Relaxed structures from a DFT study of Al at the coincidence interface of Ru(0001) with TiN(001)

They can include metastable forms and reference structures, such as a clean host or a free molecule. Learned potentials proposed many of the starting structures, and made any amorphous part.

A periodic cell (AlN44Ru95Ti44), relaxed in r2SCAN with the first 38 atoms held:
184
Lattice="-2.7043 9.368 0 -10.8172 0 0 -0.429 -0.5017 21.4518" pbc="T T T"
Ti -2.168 0.465 18.149
N -4.201 0.799 18.135
Ti -6.295 1.341 18.107
N -8.354 1.766 18.148
Ti -3.885 2.95 18.144
N -5.932 3.42 18.097
Ti -7.97 3.885 18.119
Ti -5.561 5.494 18.135
N -7.658 6.037 18.132
Ti -9.691 6.379 18.146
N -5.207 7.596 18.126
Ti -7.274 8.098 18.121
N -9.36 8.602 18.129
N -10.891 -0.011 18.208
Ti -10.409 2.086 18.245
N -1.807 2.53 18.185
N -10.05 4.297 18.181
Ti -12.274 4.745 18.24
N -3.506 5.061 18.154
N -11.797 6.827 18.204
Ti -3.165 7.312 18.187
Ti -11.395 8.887 18.195
Ru -6.598 -0.209 20.249
Ru -7.976 2.171 20.239
Ru -5.228 7.061 20.241
Ru -3.906 0.036 20.282
Ru -2.406 2.287 20.295
Ru -9.383 4.516 20.277
Ru -3.836 4.66 20.254
Ru -7.951 6.779 20.281
Ru -1.024 -0.087 20.388
Ru -5.298 2.245 20.419
Ru -6.622 4.506 20.42
Ru -10.725 6.883 20.445
Ru -9.309 -0.116 20.604
Ru -13.286 6.917 20.571
Ru -10.657 2.24 20.667
Ru -11.979 4.565 20.661
Ru -6.145 8.226 0.948
Ru -4.788 1.172 0.985
Ru -2.076 1.174 1.02
Ru -6.151 3.496 1.038
Ru -3.434 3.525 1.034
Ru -7.493 5.83 1.012
Ru -4.789 5.886 1.008
Ru -8.828 8.169 0.992
Ru -7.459 1.163 1.063
Ru -8.815 3.529 1.113
Ru -10.17 5.873 1.144
Ru -2.114 5.86 1.148
Ru -3.456 8.2 1.052
Ru -10.209 1.181 1.206
Ru -11.582 3.511 1.196
Ru -11.546 8.211 1.181
Ru -8.833 0.398 3.246
Ru -6.116 0.382 3.158
Ru -3.429 0.386 3.158
Ru -0.748 0.377 3.225
Ru -7.478 2.725 3.183
Ru -4.775 2.727 3.179
Ru -2.104 2.713 3.207
Ru -8.829 5.08 3.192
Ru -6.119 5.077 3.177
Ru -3.451 5.067 3.185
Ru -10.182 7.423 3.212
Ru -7.472 7.42 3.156
Ru -4.796 7.416 3.164
Ru -10.188 2.745 3.259
Ru -11.546 5.092 3.251
Ru -12.91 7.422 3.253
Ru -7.476 1.176 5.324
Ru -4.757 1.164 5.291
Ru -8.821 3.522 5.33
Ru -6.131 3.497 5.295
Ru -7.485 5.85 5.286
Ru -4.748 5.876 5.335
Ru -8.834 8.19 5.299
Ru -6.108 8.204 5.308
Ru -10.198 1.165 5.386
Ru -2.064 1.175 5.358
Ru -11.563 3.519 5.352
Ru -3.398 3.524 5.355
Ru -10.188 5.867 5.365
Ru -2.08 5.865 5.37
Ru -11.55 8.193 5.375
Ru -3.428 8.188 5.36
Ru -6.089 5.08 7.341
Ru -6.125 0.385 7.369
Ru -7.514 2.717 7.418
Ru -4.733 2.73 7.385
Ru -8.855 5.057 7.434
Ru -7.464 7.407 7.354
Ru -0.726 0.345 7.512
Ru -8.813 0.401 7.466
Ru -3.392 0.384 7.467
Ru -2.062 2.698 7.535
Ru -10.175 2.777 7.455
Ru -11.522 5.101 7.491
Ru -3.421 5.066 7.505
Ru -10.216 7.431 7.498
Ru -4.778 7.41 7.53
Ru -12.883 7.428 7.577
Ru -6.113 3.528 9.328
Ru -7.445 5.826 9.339
Ru -4.778 1.174 9.409
Ru -8.8 8.226 9.411
Al -10.16 1.3 9.498
Ru -7.305 1.23 9.623
Ru -11.508 3.573 9.551
Ru -1.981 5.834 9.583
Ru -6.25 8.162 9.595
Ru -8.713 3.598 9.75
Ru -4.894 5.811 9.706
Ru -3.419 8.011 9.749
Ru -2.01 1.056 9.777
Ru -3.424 3.426 9.756
Ru -10.155 5.924 9.768
Ru -11.542 8.376 9.796
Ti -5.893 3.353 11.749
Ti -4.144 0.802 11.801
N -6.368 1.283 11.795
N -3.82 3.05 11.85
N -8.092 3.808 11.828
N -5.514 5.583 11.816
Ti -7.748 6.044 11.762
N -7.26 8.124 11.793
Ti -9.458 8.6 11.808
Ti -10.876 0.049 11.913
N -2.115 0.517 11.876
Ti -8.485 1.71 11.89
Ti -1.737 2.621 11.872
Ti -10.174 4.195 11.885
N -12.21 4.701 11.931
Ti -3.434 5.149 11.861
N -9.792 6.347 11.856
Ti -11.847 6.78 11.896
N -3.125 7.321 11.875
Ti -5.156 7.645 11.855
N -11.502 8.894 11.894
N -10.492 2.096 12.008
N -4.223 0.869 13.91
Ti -6.306 1.309 13.924
Ti -3.848 2.995 13.936
N -5.947 3.421 13.889
Ti -8.021 3.873 13.911
Ti -5.575 5.52 13.9
N -7.66 5.972 13.895
Ti -9.751 6.385 13.949
N -5.203 7.681 13.941
Ti -7.297 8.092 13.924
N -9.381 8.528 13.92
N -10.861 0.008 13.986
Ti -2.137 0.468 13.968
N -8.398 1.712 13.963
Ti -10.495 2.117 14.024
N -1.763 2.575 13.985
N -10.12 4.266 13.982
Ti -12.214 4.712 14.005
N -3.48 5.131 13.958
N -11.841 6.82 13.974
Ti -3.116 7.282 13.981
Ti -11.475 8.913 13.978
Ti -4.216 0.827 16.021
N -6.302 1.295 16.03
N -3.849 2.982 16.046
Ti -5.933 3.419 16.011
N -8.023 3.853 16.033
N -5.571 5.54 16.031
Ti -7.651 6.008 16.017
Ti -5.199 7.641 16.043
N -7.289 8.102 16.032
Ti -9.372 8.563 16.038
Ti -10.853 0.022 16.086
N -2.127 0.432 16.065
Ti -8.392 1.724 16.059
N -10.487 2.144 16.137
Ti -1.751 2.594 16.105
Ti -10.119 4.248 16.102
N -12.199 4.691 16.119
Ti -3.485 5.115 16.066
N -9.744 6.404 16.059
Ti -11.831 6.808 16.082
N -3.105 7.244 16.091
N -11.469 8.956 16.09

A periodic cell (AlN44Ru95Ti44), relaxed in r2SCAN with the first 38 atoms held:
184
Lattice="-2.7043 9.368 0 -10.8172 0 0 -0.429 -0.5017 21.4518" pbc="T T T"
Ti -2.168 0.465 18.149
N -4.201 0.799 18.135
Ti -6.295 1.341 18.107
N -8.354 1.766 18.148
Ti -3.885 2.95 18.144
N -5.932 3.42 18.097
Ti -7.97 3.885 18.119
Ti -5.561 5.494 18.135
N -7.658 6.037 18.132
Ti -9.691 6.379 18.146
N -5.207 7.596 18.126
Ti -7.274 8.098 18.121
N -9.36 8.602 18.129
N -10.891 -0.011 18.208
Ti -10.409 2.086 18.245
N -1.807 2.53 18.185
N -10.05 4.297 18.181
Ti -12.274 4.745 18.24
N -3.506 5.061 18.154
N -11.797 6.827 18.204
Ti -3.165 7.312 18.187
Ti -11.395 8.887 18.195
Ru -6.598 -0.209 20.249
Ru -7.976 2.171 20.239
Ru -5.228 7.061 20.241
Ru -3.906 0.036 20.282
Ru -2.406 2.287 20.295
Ru -9.383 4.516 20.277
Ru -3.836 4.66 20.254
Ru -7.951 6.779 20.281
Ru -1.024 -0.087 20.388
Ru -5.298 2.245 20.419
Ru -6.622 4.506 20.42
Ru -10.725 6.883 20.445
Ru -9.309 -0.116 20.604
Ru -13.286 6.917 20.571
Ru -10.657 2.24 20.667
Ru -11.979 4.565 20.661
Ru -4.792 1.172 0.983
Ru -2.08 1.175 1.024
Ru -6.155 3.502 1.044
Ru -3.44 3.527 1.046
Ru -7.495 5.828 1.016
Ru -4.795 5.889 1.008
Ru -8.835 8.175 0.997
Ru -6.149 8.227 0.967
Ru -7.466 1.168 1.065
Ru -8.824 3.529 1.129
Ru -10.177 5.876 1.147
Ru -2.116 5.862 1.148
Ru -3.454 8.207 1.057
Ru -10.215 1.184 1.205
Ru -11.585 3.512 1.2
Ru -11.553 8.214 1.186
Ru -7.478 7.43 3.147
Ru -6.128 0.39 3.163
Ru -3.436 0.389 3.171
Ru -0.754 0.386 3.235
Ru -7.49 2.727 3.186
Ru -4.782 2.733 3.166
Ru -2.114 2.72 3.214
Ru -8.844 5.081 3.195
Ru -6.13 5.083 3.199
Ru -3.452 5.067 3.183
Ru -10.195 7.43 3.22
Ru -4.804 7.436 3.161
Ru -8.845 0.404 3.256
Ru -10.196 2.748 3.27
Ru -11.555 5.092 3.259
Ru -12.919 7.427 3.259
Ru -7.494 1.176 5.339
Ru -4.773 1.178 5.292
Ru -6.141 3.509 5.277
Ru -7.505 5.855 5.266
Ru -4.758 5.888 5.288
Ru -8.845 8.201 5.297
Ru -6.12 8.208 5.327
Ru -10.212 1.176 5.391
Ru -2.07 1.178 5.374
Ru -11.565 3.52 5.37
Ru -8.849 3.526 5.36
Ru -3.421 3.535 5.363
Ru -10.202 5.874 5.368
Ru -2.093 5.867 5.373
Ru -11.561 8.216 5.393
Ru -3.44 8.212 5.382
Al -6.053 5.114 7.298
Ru -6.126 0.381 7.371
Ru -7.533 2.715 7.426
Ru -4.742 2.732 7.407
Ru -8.885 5.067 7.449
Ru -7.48 7.425 7.363
Ru -3.418 0.411 7.486
Ru -2.081 2.717 7.538
Ru -10.185 2.77 7.529
Ru -11.531 5.113 7.514
Ru -3.415 5.063 7.525
Ru -10.213 7.445 7.495
Ru -4.785 7.447 7.533
Ru -8.841 0.444 7.554
Ru -0.725 0.358 7.599
Ru -12.898 7.43 7.56
Ru -6.131 3.625 9.322
Ru -7.384 5.816 9.322
Ru -4.811 1.184 9.432
Ru -8.803 8.227 9.418
Ru -7.37 1.234 9.574
Ru -11.489 3.592 9.575
Ru -1.999 5.869 9.584
Ru -6.279 8.202 9.61
Ru -10.181 1.321 9.715
Ru -4.827 5.833 9.744
Ru -3.371 8.096 9.714
Ru -2.071 1.044 9.762
Ru -3.46 3.44 9.752
Ru -8.737 3.592 9.755
Ru -10.151 5.938 9.759
Ru -11.51 8.328 9.757
Ti -5.875 3.317 11.743
Ti -7.736 6.042 11.734
Ti -4.143 0.791 11.817
N -6.34 1.277 11.799
N -3.809 3.045 11.847
N -8.081 3.806 11.821
N -5.515 5.578 11.824
Ti -5.135 7.646 11.85
N -7.246 8.117 11.781
Ti -9.445 8.591 11.82
Ti -10.855 0.015 11.894
N -2.106 0.511 11.877
Ti -8.451 1.721 11.858
N -10.477 2.073 11.871
Ti -1.752 2.617 11.865
Ti -10.163 4.226 11.886
N -12.201 4.692 11.92
Ti -3.428 5.162 11.856
N -9.779 6.344 11.853
Ti -11.839 6.773 11.898
N -3.104 7.313 11.886
N -11.476 8.876 11.878
N -4.215 0.863 13.912
Ti -6.306 1.303 13.928
N -8.393 1.707 13.948
Ti -3.839 2.995 13.936
N -5.938 3.417 13.882
Ti -8.015 3.867 13.901
Ti -5.572 5.515 13.889
N -7.651 5.967 13.889
Ti -9.739 6.382 13.949
N -5.194 7.676 13.938
Ti -7.284 8.082 13.923
N -9.371 8.52 13.919
N -10.847 0.01 13.976
Ti -2.122 0.467 13.963
Ti -10.484 2.11 13.99
N -1.75 2.569 13.973
N -10.112 4.259 13.973
Ti -12.203 4.697 13.998
N -3.473 5.127 13.959
N -11.832 6.816 13.975
Ti -3.107 7.281 13.99
Ti -11.466 8.912 13.976
Ti -4.209 0.824 16.017
N -6.299 1.295 16.032
N -3.845 2.981 16.044
Ti -5.93 3.412 16.007
N -8.019 3.851 16.029
N -5.566 5.539 16.028
Ti -7.646 6.003 16.017
Ti -5.194 7.641 16.044
N -7.284 8.099 16.03
Ti -9.369 8.565 16.03
Ti -10.847 0.023 16.081
N -2.121 0.431 16.064
Ti -8.39 1.725 16.054
N -10.481 2.141 16.108
Ti -1.748 2.59 16.095
Ti -10.113 4.244 16.093
N -12.195 4.69 16.115
Ti -3.48 5.116 16.066
N -9.739 6.4 16.057
Ti -11.828 6.803 16.08
N -3.1 7.243 16.093
N -11.465 8.956 16.087

A periodic cell (AlN44Ru95Ti44), relaxed in r2SCAN with the first 38 atoms held:
184
Lattice="-2.7043 9.368 0 -10.8172 0 0 -0.429 -0.5017 21.4518" pbc="T T T"
Ti -2.168 0.465 18.149
N -4.201 0.799 18.135
Ti -6.295 1.341 18.107
N -8.354 1.766 18.148
Ti -3.885 2.95 18.144
N -5.932 3.42 18.097
Ti -7.97 3.885 18.119
Ti -5.561 5.494 18.135
N -7.658 6.037 18.132
Ti -9.691 6.379 18.146
N -5.207 7.596 18.126
Ti -7.274 8.098 18.121
N -9.36 8.602 18.129
N -10.891 -0.011 18.208
Ti -10.409 2.086 18.245
N -1.807 2.53 18.185
N -10.05 4.297 18.181
Ti -12.274 4.745 18.24
N -3.506 5.061 18.154
N -11.797 6.827 18.204
Ti -3.165 7.312 18.187
Ti -11.395 8.887 18.195
Ru -6.598 -0.209 20.249
Ru -7.976 2.171 20.239
Ru -5.228 7.061 20.241
Ru -3.906 0.036 20.282
Ru -2.406 2.287 20.295
Ru -9.383 4.516 20.277
Ru -3.836 4.66 20.254
Ru -7.951 6.779 20.281
Ru -1.024 -0.087 20.388
Ru -5.298 2.245 20.419
Ru -6.622 4.506 20.42
Ru -10.725 6.883 20.445
Ru -9.309 -0.116 20.604
Ru -13.286 6.917 20.571
Ru -10.657 2.24 20.667
Ru -11.979 4.565 20.661
Ru -6.151 8.23 0.95
Ru -4.792 1.17 0.981
Ru -2.079 1.171 1.02
Ru -6.153 3.497 1.047
Ru -3.437 3.529 1.035
Ru -7.5 5.831 1.007
Ru -4.79 5.887 1.008
Ru -8.832 8.17 0.997
Ru -7.465 1.165 1.065
Ru -8.822 3.529 1.12
Ru -10.176 5.874 1.146
Ru -3.455 8.202 1.069
Ru -10.214 1.182 1.204
Ru -11.587 3.513 1.207
Ru -2.122 5.856 1.151
Ru -11.552 8.214 1.182
Ru -6.128 0.385 3.162
Ru -3.435 0.39 3.168
Ru -0.756 0.38 3.232
Ru -7.487 2.728 3.184
Ru -4.785 2.728 3.17
Ru -2.111 2.713 3.205
Ru -8.84 5.08 3.194
Ru -6.131 5.081 3.167
Ru -3.458 5.07 3.213
Ru -12.922 7.424 3.248
Ru -10.194 7.426 3.216
Ru -7.481 7.423 3.162
Ru -4.806 7.425 3.159
Ru -8.844 0.401 3.253
Ru -10.198 2.744 3.265
Ru -11.555 5.088 3.253
Ru -7.501 1.172 5.33
Ru -4.767 1.17 5.289
Ru -8.848 3.517 5.347
Ru -6.132 3.506 5.288
Ru -3.41 3.531 5.328
Ru -7.499 5.853 5.283
Ru -4.761 5.882 5.305
Ru -8.85 8.193 5.296
Ru -6.115 8.214 5.312
Ru -10.211 1.172 5.386
Ru -2.071 1.174 5.376
Ru -11.565 3.518 5.373
Ru -10.205 5.869 5.364
Ru -2.106 5.861 5.357
Ru -11.568 8.207 5.386
Ru -3.431 8.2 5.385
Ru -6.102 5.079 7.343
Ru -7.472 7.414 7.342
Ru -6.133 0.393 7.357
Ru -7.506 2.726 7.398
Ru -4.759 2.733 7.393
Ru -8.871 5.065 7.425
Ru -3.407 0.377 7.492
Ru -2.059 2.699 7.541
Ru -10.19 2.767 7.534
Ru -11.52 5.084 7.519
Ru -10.231 7.431 7.483
Ru -4.793 7.443 7.524
Ru -8.862 0.406 7.556
Ru -0.731 0.375 7.595
Al -3.442 5.069 7.638
Ru -12.898 7.435 7.588
Ru -6.128 3.533 9.337
Ru -7.471 5.862 9.325
Ru -4.832 1.174 9.419
Ru -8.812 8.215 9.391
Ru -7.39 1.218 9.554
Ru -11.503 3.573 9.579
Ru -6.278 8.179 9.606
Ru -10.154 1.322 9.722
Ru -8.729 3.577 9.73
Ru -1.984 5.83 9.681
Ru -3.402 8.031 9.733
Ru -2.066 1.03 9.763
Ru -3.464 3.384 9.814
Ru -4.951 5.832 9.784
Ru -10.121 5.921 9.755
Ru -11.513 8.315 9.759
Ti -4.146 0.807 11.817
N -6.33 1.287 11.804
Ti -5.865 3.381 11.77
N -8.072 3.816 11.826
Ti -7.718 6.02 11.761
N -7.238 8.125 11.806
Ti -9.427 8.597 11.805
Ti -10.86 0.019 11.873
N -2.105 0.516 11.883
Ti -8.433 1.732 11.859
N -10.47 2.079 11.873
Ti -1.74 2.613 11.875
N -3.809 3.048 11.877
Ti -10.153 4.226 11.879
N -12.209 4.715 11.868
Ti -3.444 5.15 11.855
N -5.512 5.573 11.85
N -9.769 6.346 11.855
Ti -11.818 6.785 11.891
N -3.111 7.322 11.863
Ti -5.15 7.66 11.867
N -11.467 8.883 11.877
N -4.212 0.867 13.916
Ti -6.304 1.304 13.931
N -8.39 1.712 13.947
Ti -3.833 2.996 13.94
N -5.937 3.421 13.899
Ti -8.018 3.868 13.917
Ti -5.564 5.527 13.916
N -7.651 5.972 13.901
N -5.192 7.681 13.947
Ti -7.286 8.088 13.929
N -9.368 8.525 13.919
N -10.843 0.013 13.97
Ti -2.117 0.469 13.966
Ti -10.479 2.11 13.986
N -1.746 2.574 13.973
N -10.111 4.263 13.967
Ti -12.202 4.704 13.986
N -3.468 5.131 13.961
Ti -9.739 6.388 13.95
N -11.831 6.82 13.971
Ti -3.1 7.283 13.979
Ti -11.465 8.917 13.968
Ti -4.209 0.826 16.023
N -6.298 1.295 16.034
N -3.843 2.983 16.047
Ti -5.928 3.414 16.012
N -8.019 3.853 16.034
N -5.564 5.54 16.036
Ti -7.65 6.004 16.02
Ti -5.191 7.645 16.045
N -7.284 8.102 16.035
Ti -9.369 8.566 16.035
Ti -10.844 0.024 16.081
N -2.119 0.433 16.065
Ti -8.39 1.727 16.054
N -10.48 2.142 16.107
Ti -1.744 2.591 16.094
Ti -10.116 4.246 16.09
N -12.194 4.692 16.109
Ti -3.474 5.117 16.064
N -9.74 6.402 16.058
Ti -11.825 6.806 16.077
N -3.098 7.246 16.087
N -11.465 8.957 16.085

A periodic cell (AlN44Ru95Ti44), relaxed in r2SCAN with the first 38 atoms held:
184
Lattice="-2.7043 9.368 0 -10.8172 0 0 -0.429 -0.5017 21.4518" pbc="T T T"
Ti -2.168 0.465 18.149
N -4.201 0.799 18.135
Ti -6.295 1.341 18.107
N -8.354 1.766 18.148
Ti -3.885 2.95 18.144
N -5.932 3.42 18.097
Ti -7.97 3.885 18.119
Ti -5.561 5.494 18.135
N -7.658 6.037 18.132
Ti -9.691 6.379 18.146
N -5.207 7.596 18.126
Ti -7.274 8.098 18.121
N -9.36 8.602 18.129
N -10.891 -0.011 18.208
Ti -10.409 2.086 18.245
N -1.807 2.53 18.185
N -10.05 4.297 18.181
Ti -12.274 4.745 18.24
N -3.506 5.061 18.154
N -11.797 6.827 18.204
Ti -3.165 7.312 18.187
Ti -11.395 8.887 18.195
Ru -6.598 -0.209 20.249
Ru -7.976 2.171 20.239
Ru -5.228 7.061 20.241
Ru -3.906 0.036 20.282
Ru -2.406 2.287 20.295
Ru -9.383 4.516 20.277
Ru -3.836 4.66 20.254
Ru -7.951 6.779 20.281
Ru -1.024 -0.087 20.388
Ru -5.298 2.245 20.419
Ru -6.622 4.506 20.42
Ru -10.725 6.883 20.445
Ru -9.309 -0.116 20.604
Ru -13.286 6.917 20.571
Ru -10.657 2.24 20.667
Ru -11.979 4.565 20.661
Ru -6.154 8.226 0.949
Ru -4.798 1.173 0.982
Ru -2.086 1.173 1.032
Ru -6.159 3.496 1.038
Ru -3.446 3.526 1.037
Ru -7.503 5.829 1.011
Ru -4.799 5.887 1.012
Ru -8.838 8.17 0.995
Ru -7.47 1.166 1.066
Ru -8.826 3.528 1.12
Ru -10.18 5.873 1.147
Ru -2.126 5.859 1.143
Ru -3.466 8.2 1.052
Ru -10.221 1.18 1.198
Ru -11.593 3.511 1.192
Ru -11.558 8.213 1.181
Ru -8.85 0.403 3.246
Ru -6.138 0.386 3.158
Ru -3.448 0.389 3.163
Ru -0.767 0.382 3.221
Ru -7.496 2.727 3.184
Ru -4.792 2.729 3.184
Ru -2.122 2.717 3.207
Ru -11.564 5.091 3.249
Ru -8.847 5.078 3.194
Ru -6.137 5.08 3.181
Ru -3.472 5.071 3.185
Ru -12.93 7.422 3.246
Ru -10.202 7.428 3.212
Ru -7.488 7.419 3.157
Ru -4.811 7.422 3.176
Ru -10.207 2.745 3.259
Ru -7.514 1.171 5.33
Ru -4.788 1.176 5.29
Ru -11.566 3.521 5.35
Ru -6.144 3.505 5.297
Ru -7.505 5.849 5.284
Ru -4.778 5.881 5.346
Ru -8.86 8.195 5.295
Ru -6.134 8.202 5.304
Ru -10.22 1.179 5.37
Ru -2.09 1.172 5.38
Ru -8.87 3.517 5.351
Ru -3.437 3.528 5.354
Ru -10.217 5.871 5.357
Ru -2.106 5.865 5.366
Ru -11.582 8.212 5.376
Ru -3.457 8.193 5.367
Ru -7.494 7.411 7.34
Ru -6.163 0.382 7.356
Ru -3.452 0.387 7.449
Ru -7.533 2.727 7.394
Ru -4.763 2.727 7.42
Ru -8.887 5.07 7.422
Ru -6.121 5.08 7.361
Ru -8.891 0.429 7.546
Ru -0.738 0.376 7.5
Ru -2.098 2.727 7.474
Ru -10.211 2.77 7.537
Ru -11.551 5.104 7.495
Ru -3.454 5.063 7.508
Ru -10.249 7.431 7.471
Ru -4.808 7.429 7.544
Ru -12.924 7.427 7.556
Ru -6.156 3.51 9.345
Ru -7.488 5.864 9.334
Ru -8.839 8.205 9.384
Ru -7.443 1.211 9.535
Ru -4.887 1.16 9.46
Ru -11.508 3.617 9.581
Ru -2.016 5.858 9.569
Ru -6.296 8.158 9.635
Al -2.083 0.973 9.652
Ru -10.202 1.315 9.725
Ru -8.767 3.595 9.731
Ru -4.924 5.8 9.717
Ru -11.562 8.31 9.747
Ru -3.447 3.364 9.786
Ru -10.18 5.912 9.762
Ru -3.419 8.032 9.754
Ti -4.132 0.825 11.831
N -6.323 1.29 11.802
Ti -5.839 3.385 11.764
N -8.071 3.817 11.819
N -5.496 5.578 11.825
Ti -7.717 6.024 11.759
N -7.232 8.125 11.803
Ti -9.428 8.605 11.788
Ti -10.852 0.008 11.891
N -2.099 0.532 11.934
Ti -8.434 1.737 11.855
N -10.467 2.073 11.875
Ti -1.716 2.602 11.926
N -3.791 3.042 11.864
Ti -10.156 4.228 11.884
N -12.188 4.684 11.931
Ti -3.411 5.145 11.856
N -9.769 6.346 11.85
Ti -11.826 6.761 11.893
N -3.11 7.313 11.868
Ti -5.141 7.651 11.855
N -11.465 8.874 11.87
N -4.207 0.869 13.923
Ti -6.3 1.305 13.922
N -8.384 1.711 13.945
Ti -3.83 2.999 13.944
N -5.931 3.421 13.893
Ti -8.009 3.868 13.91
Ti -5.558 5.528 13.913
N -7.645 5.972 13.897
Ti -9.734 6.391 13.948
N -5.187 7.678 13.945
Ti -7.282 8.087 13.921
N -9.364 8.525 13.915
N -10.838 0.009 13.978
Ti -2.114 0.454 13.985
Ti -10.47 2.107 13.994
N -1.738 2.575 13.993
N -10.103 4.26 13.976
Ti -12.193 4.704 14.004
N -3.462 5.129 13.959
N -11.826 6.818 13.973
Ti -3.097 7.278 13.986
Ti -11.46 8.911 13.967
Ti -4.207 0.827 16.024
N -6.296 1.295 16.032
N -3.841 2.983 16.05
Ti -5.926 3.417 16.011
N -8.015 3.852 16.032
N -5.562 5.54 16.034
Ti -7.646 6.003 16.018
Ti -5.19 7.644 16.047
N -7.283 8.101 16.032
Ti -9.367 8.563 16.037
Ti -10.842 0.02 16.082
N -2.117 0.431 16.081
Ti -8.386 1.725 16.054
N -10.475 2.142 16.11
Ti -1.742 2.589 16.097
Ti -10.109 4.247 16.096
N -12.189 4.692 16.119
Ti -3.475 5.117 16.068
N -9.736 6.403 16.058
Ti -11.821 6.807 16.08
N -3.096 7.244 16.091
N -11.46 8.956 16.085

A periodic cell (N44Ru96Ti44), relaxed in r2SCAN with the first 38 atoms held:
184
Lattice="-2.7043 9.368 0 -10.8172 0 0 -0.429 -0.5017 21.4518" pbc="T T T"
Ti -2.168 0.465 18.149
N -4.201 0.799 18.135
Ti -6.295 1.341 18.107
N -8.354 1.766 18.148
Ti -3.885 2.95 18.144
N -5.932 3.42 18.097
Ti -7.97 3.885 18.119
Ti -5.561 5.494 18.135
N -7.658 6.037 18.132
Ti -9.691 6.379 18.146
N -5.207 7.596 18.126
Ti -7.274 8.098 18.121
N -9.36 8.602 18.129
N -10.891 -0.011 18.208
Ti -10.409 2.086 18.245
N -1.807 2.53 18.185
N -10.05 4.297 18.181
Ti -12.274 4.745 18.24
N -3.506 5.061 18.154
N -11.797 6.827 18.204
Ti -3.165 7.312 18.187
Ti -11.395 8.887 18.195
Ru -6.598 -0.209 20.249
Ru -7.976 2.171 20.239
Ru -5.228 7.061 20.241
Ru -3.906 0.036 20.282
Ru -2.406 2.287 20.295
Ru -9.383 4.516 20.277
Ru -3.836 4.66 20.254
Ru -7.951 6.779 20.281
Ru -1.024 -0.087 20.388
Ru -5.298 2.245 20.419
Ru -6.622 4.506 20.42
Ru -10.725 6.883 20.445
Ru -9.309 -0.116 20.604
Ru -13.286 6.917 20.571
Ru -10.657 2.24 20.667
Ru -11.979 4.565 20.661
Ru -4.794 1.173 0.986
Ru -2.082 1.174 1.024
Ru -6.157 3.498 1.039
Ru -3.441 3.527 1.038
Ru -7.5 5.83 1.012
Ru -4.795 5.888 1.01
Ru -8.835 8.172 0.999
Ru -6.151 8.228 0.954
Ru -7.467 1.166 1.066
Ru -8.825 3.529 1.121
Ru -10.179 5.874 1.149
Ru -2.12 5.86 1.149
Ru -3.46 8.203 1.058
Ru -10.218 1.181 1.204
Ru -11.589 3.512 1.198
Ru -11.555 8.213 1.186
Ru -6.131 0.387 3.164
Ru -3.441 0.391 3.169
Ru -0.761 0.384 3.233
Ru -7.491 2.728 3.184
Ru -4.787 2.731 3.179
Ru -2.117 2.717 3.211
Ru -8.843 5.08 3.197
Ru -6.132 5.082 3.18
Ru -3.464 5.07 3.19
Ru -10.197 7.428 3.217
Ru -7.483 7.424 3.161
Ru -4.807 7.423 3.17
Ru -8.849 0.404 3.253
Ru -10.202 2.746 3.263
Ru -11.559 5.089 3.258
Ru -12.926 7.425 3.254
Ru -7.504 1.172 5.332
Ru -4.775 1.174 5.295
Ru -6.142 3.51 5.292
Ru -7.499 5.854 5.286
Ru -4.768 5.883 5.34
Ru -8.852 8.195 5.296
Ru -6.123 8.216 5.318
Ru -10.219 1.176 5.388
Ru -2.078 1.176 5.38
Ru -11.57 3.517 5.369
Ru -8.858 3.52 5.351
Ru -3.42 3.53 5.36
Ru -10.21 5.871 5.364
Ru -2.097 5.868 5.37
Ru -11.57 8.213 5.385
Ru -3.444 8.209 5.382
Ru -7.483 7.418 7.348
Ru -6.146 0.386 7.362
Ru -7.523 2.727 7.398
Ru -4.763 2.738 7.402
Ru -8.878 5.071 7.427
Ru -6.111 5.086 7.353
Ru -3.424 0.396 7.494
Ru -2.089 2.712 7.54
Ru -10.2 2.77 7.534
Ru -11.543 5.102 7.508
Ru -3.443 5.073 7.513
Ru -10.235 7.433 7.481
Ru -4.802 7.426 7.529
Ru -8.866 0.428 7.55
Ru -0.733 0.371 7.596
Ru -12.908 7.428 7.564
Ru -6.152 3.529 9.34
Ru -7.475 5.855 9.334
Ru -4.845 1.179 9.432
Ru -8.825 8.214 9.395
Ru -7.408 1.217 9.553
Ru -11.506 3.591 9.576
Ru -2.014 5.854 9.581
Ru -6.292 8.185 9.62
Ru -10.179 1.318 9.717
Ru -8.75 3.584 9.729
Ru -4.908 5.81 9.708
Ru -3.405 8.062 9.723
Ru -2.085 1.038 9.761
Ru -3.475 3.44 9.752
Ru -10.159 5.927 9.765
Ru -11.534 8.307 9.754
Ti -4.144 0.8 11.819
N -6.329 1.284 11.799
N -3.804 3.048 11.849
Ti -5.851 3.376 11.764
N -8.079 3.813 11.82
N -5.504 5.579 11.82
Ti -7.718 6.032 11.756
N -7.235 8.123 11.799
Ti -9.437 8.595 11.803
Ti -10.855 0.011 11.882
N -2.104 0.515 11.876
Ti -8.437 1.731 11.855
N -10.47 2.072 11.871
Ti -1.748 2.617 11.867
Ti -10.16 4.225 11.883
N -12.197 4.691 11.917
Ti -3.423 5.159 11.86
N -9.774 6.344 11.855
Ti -11.833 6.767 11.898
N -3.11 7.311 11.869
Ti -5.141 7.643 11.857
N -11.472 8.875 11.873
N -4.212 0.866 13.914
Ti -6.302 1.306 13.924
N -8.388 1.71 13.944
Ti -3.833 2.995 13.941
N -5.935 3.42 13.89
Ti -8.014 3.866 13.908
Ti -5.564 5.523 13.913
N -7.648 5.97 13.896
Ti -9.737 6.386 13.95
N -5.191 7.679 13.941
Ti -7.284 8.088 13.924
N -9.368 8.523 13.917
N -10.844 0.01 13.971
Ti -2.118 0.466 13.961
Ti -10.48 2.107 13.986
N -1.746 2.57 13.972
N -10.109 4.258 13.972
Ti -12.2 4.697 13.999
N -3.467 5.129 13.958
N -11.83 6.817 13.973
Ti -3.102 7.283 13.985
Ti -11.462 8.914 13.969
Ti -4.208 0.827 16.019
N -6.297 1.294 16.031
N -3.842 2.981 16.047
Ti -5.928 3.414 16.008
N -8.018 3.852 16.031
N -5.564 5.54 16.033
Ti -7.647 6.004 16.017
Ti -5.191 7.644 16.043
N -7.283 8.1 16.032
Ti -9.369 8.565 16.034
Ti -10.844 0.023 16.08
N -2.119 0.432 16.063
Ti -8.389 1.725 16.053
N -10.479 2.141 16.107
Ti -1.746 2.588 16.095
Ti -10.113 4.244 16.093
N -12.192 4.69 16.115
Ti -3.477 5.115 16.064
N -9.738 6.401 16.058
Ti -11.825 6.806 16.078
N -3.098 7.245 16.091
N -11.464 8.956 16.085
